DFT results

| Crystal | Space group | Case | Functional | Remark | Result |
|---|---|---|---|---|---|
| Ti6ZnSb2 | P-62m | - | PET-OMAD-S (machine-learned potential) | without LO-TO splitting | highest zone-center phonon 308 cm-1 |
| tetragonal AgCd2AlSe4 | I-42m | - | r2SCAN+D3(BJ) | - | calculated band gap 1.32 eV |
| rhombohedral BaHfP2 | R-3m | - | HSE06 hybrid DFT | - | calculated band gap 0.00 eV |
| orthorhombic Ga3AlSbP2N | Pmm2 | - | DFT (PBEsol) | - | volume 18.8 Å³/atom |
| tetragonal Ti2CuAs4 | P-4m2 | - | DFT (PBEsol) | - | resistivity at 300 K 36.4 μΩ cm |
| cubic AcSCl | F-43m | +0.5% biaxial strain in the (111) plane | HSE06 hybrid DFT | - | volume 29.1 Å³/atom |
| orthorhombic Zn3Se2Te | C222 | - | PET-OMat-S+D3(BJ) (machine-learned potential) | - | bulk modulus 62 GPa |
| cubic MgScCo4 | F-43m | - | OFR2 | - | density of states within about 0.4 eV of the Fermi level 1.001 states/eV per atom; spin polarisation near the Fermi level -57.60 %; largest spin moment on one atom 1.381 μB |